Simulation summary

cubic PbGa₄NaSb₃ (space group No. 215) / r2SCAN+rVV10 / net spin moment: 0.00 Bohr magnetons per atom
tetragonal MnW₃Si₈ (211) (space group No. 123) / r²SCAN / surface energy γ: 2.18 J m-2
monoclinic In₂Zn₂Se₅ (space group No. 7) / r2SCAN+rVV10 / theoretical density: 5.51 g/cc / signed distance to the hull of all other phases (positive above): 10 meV atom⁻¹ / cohesive energy: 3.21 eV atom⁻¹
tetragonal BaO2 (space group I4/mmm) / HSE / computed band-gap energy: 3.82 eV